Computed values

[PBEsol] Ag2InAlS2Se2 in C2: hole mass (harmonic mean over directions) = 0.388 m_e, shear modulus (Hill average) = 16.31 GPa, Young's modulus (Hill average) = 44.97 GPa, Poisson's ratio (Hill average) = 0.379, longitudinal speed of sound in a polycrystal = 4.066 km/s
[r2SCAN+D4] Sr2Sb2O7 weberite, (001) biaxial strain, ε = -0.8%: mean electronic relative permittivity = 3.673, long-wavelength refractive index (mean over directions) = 1.917
[PBEsol] CsI2 in C2/m, +4.5% [010]/[100] shear strain: energy relative to the unstrained cell = 0.783 meV/atom, shear stress = 0.108 GPa
[r2SCAN] Ta4NbW in C2/m, (010) biaxial strain, ε = +0.8%: longest distance from Nb to its first shell of neighbours = 2.848 Å, strain normal to the (010) plane = -0.798 %
[r2SCAN+rVV10] BaMn2Bi2 in I4/mmm, under 2 GPa: volume = 28 Å³/atom
[PBEsol] Pt4S7Te in R3m: electron effective mass = 0.35 m_e
[PBEsol] Rb2CuAuC4 in Pmmm: shear modulus (Hill average) = 14.62 GPa, Young's modulus (Hill average) = 38.03 GPa, highest zone-centre vibration of the computed cell = 2024 cm⁻¹, energy of mixing from RbCuC2 and RbAuC2 in the P42/mmc structure = -0.022 meV/atom, Poisson's ratio (Hill average) = 0.301, longitudinal speed of sound in a polycrystal = 3.610 km/s
[MGGAC] InB3N4 in Pm: electron effective mass = 0.32 m_e
[PBEsol] InGa2AlAs4 in P-42m: lowest optical phonon at the zone centre (negative if imaginary) = 57.72 cm⁻¹, mean lattice thermal conductivity at 300 K = 19.71 W/(m K), lattice thermal conductivity across the c axis at 300 K = 19.46 W/(m K), lattice thermal conductivity along the c axis at 300 K = 20.21 W/(m K), mean lattice thermal conductivity at 300 K with a single isotope of each element = 19.85 W/(m K)
[SevenNet-l3i5 (machine-learned potential)] MgSb2O6 in C2/m: lowest optical phonon at the zone centre (negative if imaginary) = -70.50 cm⁻¹
[PET-OMat-S+D3(BJ) (machine-learned potential)] N4I3BrCl4 in P-1: volume = 31 Å³/atom
[PBEsol] ZrRhPdPt in Pmmm (remark: without LO-TO splitting): highest zone-center phonon = 209 cm-1
[r2SCAN] B20 RuSi, uniaxially strained by +3% along [001] (remark: without LO-TO splitting): highest zone-center phonon = 444 cm-1
[HSE06] MgHgZn2Se4 in P-4m2 (remark: without LO-TO splitting): highest zone-center phonon = 317 cm-1
[PET-OMAD-S (machine-learned potential)] KIrO2 in P63/mmc: lowest optical phonon at the zone centre (negative if imaginary) = 49.20 cm⁻¹, mean lattice thermal conductivity at 300 K = 30.52 W/(m K), lattice thermal conductivity across the c axis at 300 K = 43.81 W/(m K), lattice thermal conductivity along the c axis at 300 K = 3.956 W/(m K), mean lattice thermal conductivity at 300 K with a single isotope of each element = 31.64 W/(m K)
[PET-MAD-S 1.6 (machine-learned potential)] La2Rh3Zn in R-3m: volume = 19 Å³/atom